Simulation summary

## SnC3O8 (C2), Ge on the C site (Ge_C) (site 2 of 2), 1 out of 6
PBE0 results
calculated largest gap near E_F: 5.402 eV
calculated energy separation between the highest filled and lowest empty states: 5.402 eV